First-principles data

r2SCAN+rVV10 gives Al₂B₄N₅As [#8] a ΔE_f of -0.84 eV atom⁻¹.

DFT (r2SCAN) predicts that AlCsSiO₄ [#173] has a ΔE_f of -3.06 eV atom⁻¹.

DFT (PBEsol) predicts that Co₂Y₂O₃S₃ [#115] has a ΔE_f of -1.53 eV atom⁻¹.

DFT (r2SCAN) predicts that Ga₂AlIn₃P₆ [#157] has a ΔE_f of -0.44 eV atom⁻¹.

DFT (LDA) gives Nb5N6 [P63/mcm] (remark: doubtful: it includes the strain energy of another functional's geometry) a ΔE_f of -1.74 eV atom⁻¹.

MACE-MPA-0 (machine-learned potential) predicts that ZrSiTe [P4/nmm] has a ΔE_f of -0.84 eV atom⁻¹.

DFT (r2SCAN) gives Cu3N [P6322] (remark: doubtful: it includes the strain energy of another functional's geometry) a ΔE_f of 0.38 eV atom⁻¹. When Cu3N (Pm-3m) is measured, the formation enthalpy is 17.8 kcal/mol, or 0.193 eV/atom (298 K).

PBE+U predicts that Gd₃BWO₉ [#173] has a ΔE_f of -3.34 eV atom⁻¹.

DFT (PBEsol) gives Cd₂AsI [#166] (remark: doubtful: it includes the strain energy of another functional's geometry) a ΔE_f of -0.22 eV atom⁻¹.

DFT (PBE) gives Nb3Mo3PtAl [Pmm2] (remark: doubtful: it includes the strain energy of another functional's geometry) a ΔE_f of -0.23 eV atom⁻¹.

DFT (PBE) predicts that ZrTiPd2Sn2 [P-4m2] has a ΔE_f of -0.67 eV atom⁻¹.

MACE-MPA-0 (machine-learned potential) gives AlIn₂ScN₄ [#99] a ΔE_f of -0.56 eV atom⁻¹.

MACE-MPA-0 (machine-learned potential) gives Zr₂Ba₃S₄Te₃ [#107] a ΔE_f of -1.53 eV atom⁻¹.

MACE-MPA-0 (machine-learned potential) gives VSSe [#164] (remark: doubtful: it includes the strain energy of another functional's geometry) a ΔE_f of -0.75 eV atom⁻¹.

r2SCAN+rVV10 gives MoReS4 [Cm] (remark: doubtful: it includes the strain energy of another functional's geometry) a ΔE_f of -0.74 eV atom⁻¹.

DFT (PBEsol) gives TiSnPb₂O₆ [#99] a ΔE_f of -1.92 eV atom⁻¹.

DFT (LDA) predicts that Ge₃HfO₈ [#12] (remark: doubtful: it includes the strain energy of another functional's geometry) has a ΔE_f of -2.42 eV atom⁻¹.

DFT (PBEsol) predicts that NbHfSi₂O₈ [#82] has a ΔE_f of -2.93 eV atom⁻¹.

DFT (LDA) gives KSb₂ [#12] a ΔE_f of -0.27 eV atom⁻¹.

DFT (r2SCAN) predicts that AlGa₂PAs₂ [#119] has a ΔE_f of -0.52 eV atom⁻¹.

PET-OMat-S (machine-learned potential) gives GaIn₂PAs₂ [#156] a ΔE_f of -0.26 eV atom⁻¹.

revPBE predicts that Ba3NbTi2O9 [P4/mmm] (remark: doubtful: it includes the strain energy of another functional's geometry) has a ΔE_f of -2.97 eV atom⁻¹.

DFT (PBEsol) predicts that YLa₅O₉ [#146] has a ΔE_f of -3.53 eV atom⁻¹.

DFT (r2SCAN) gives Mg₂Cd₅S₇ [#160] (remark: doubtful: it includes the strain energy of another functional's geometry) a ΔE_f of -1.03 eV atom⁻¹.

DFT (PBEsol) predicts that SnSi₃Se₈ [#47] has a ΔE_f of -0.09 eV atom⁻¹.

DFT (PBE) gives Zn₃CdO₄ [#156] a ΔE_f of -1.30 eV atom⁻¹.

DFT (PBEsol) gives Si₃Ge₅ [#215] a ΔE_f of 0.02 eV atom⁻¹.

DFT (r2SCAN) predicts that SnSiGe₂ [#8] has a ΔE_f of 0.06 eV atom⁻¹.

PET-OMat-S (machine-learned potential) gives In₄CuAu [#97] a ΔE_f of -0.08 eV atom⁻¹.

DFT (PBEsol) gives TiSc₂SrO₆ [#155] a ΔE_f of -3.18 eV atom⁻¹.

BLYP predicts that CdMnSe2 [R3m] (remark: not the ground state; doubtful: it includes the strain energy of another functional's geometry) has a ΔE_f of -0.62 eV atom⁻¹.

revTPSS predicts that NbBaSb₂ [#139] (remark: doubtful: it includes the strain energy of another functional's geometry) has a ΔE_f of -0.61 eV atom⁻¹.